Calculated properties

formula; symmetry; method; result
V8N; P42/mnm; r2SCAN; formation energy from the elements -0.4 eV atom⁻¹
BaSrSc4O8; P-31m; SevenNet-l3i5 (machine-learned potential); "Hill shear modulus 21.41 GPa; aggregate Young's modulus Y (VRH) 58.48 GPa; elastic stiffness constant C11 111.4 GPa; elastic stiffness constant C12 86.53 GPa; elastic stiffness constant C13 42.98 GPa; elastic stiffness constant C33 98.13 GPa"
CaIn2GeO6; R-3; MACE-MPA-0 (machine-learned potential); bulk modulus B_0 89 GPa
ZrZnCu2Se4; Aem2, orthorhombic; r2SCAN; formation energy from the elements -0.7 eV atom⁻¹
CaSrCsO6I; R3, rhombohedral; r²SCAN-L; calculated minimum vertical band gap 3.036 eV
Sn2VS6; R-3, rhombohedral; r²SCAN+D3(BJ); average DOS within approximately ±0.2 eV of the Fermi level 0.361 states/eV per atom
CuSnBi; Fddd; PBEsol; volume per atom 22 A^3/atom
Sn4PdRhBa2; Amm2, orthorhombic; r2SCAN; "cell parameter a 7.758 Å; unit-cell parameter b 4.410 Å; c-axis length 12.77 Å; calculated density 7.287 g/cm3; mean nearest-neighbour (NN) spacing 2.929 Å; min. Pd–1NN distance 2.780 Å"